an O vacancy with added F near the interface of amorphous Al2O3 on amorphous InGaZnO4, 1.6 Å into the amorphous InGaZnO4 from interface 2 by HSE06 (remark: one site in one model; includes a wider rearrangement of the stack; not checked against measurements) → fluorine binding energy (positive when bound, relative to the free atom) for a charge-conserving reaction at q = +1 5.56 eV
an O vacancy with added F near the interface of amorphous SiO2 on amorphous InGaZnO4 (model 2), 0.4 Å into the amorphous SiO2 from interface 1 by HSE06 (remark: one site in one model; includes a wider rearrangement of the stack; not checked against measurements) → fluorine binding energy (positive when bound, relative to the free atom) for a charge-conserving reaction at q = +1 6.74 eV, fluorine binding energy (positive when bound, relative to the free atom) for a charge-conserving reaction at q = 0 3.45 eV, fluorine binding energy (positive when bound, relative to the free atom) for EF at the top of the valence band of amorphous InGaZnO4 5.02 eV, binding energy Eb referenced to an isolated F atom, positive for a bound state, for the Fermi level at the middle of the amorphous InGaZnO4 band gap 6.33 eV, binding energy Eb referenced to an isolated F atom, positive for a bound state, for the Fermi level at the conduction band minimum of amorphous InGaZnO4 5.50 eV